Computed values

| Formula | Method | CBM effective mass [m0] |
|---|---|---|
| anhydrite (anhydrous calcium sulfate) | DFT-PBEsol | 0.52 |